Calculated properties

Within a constant relaxation time in r²SCAN with spin-orbit coupling, Pd3Si (Pnma) (temperature: 300) is found to have a thermopower of the undoped material at 300 K of -7 μV/K.